Calculated properties

Compound & Space group & System & Functional & Total magnetic moment per atom [μ_B/atom] \\
\hline
AlB2-type CrB2 & P6/mmm & (11-20) surface, 7.4 Å film & r²SCAN+rVV10 & 0.39 \\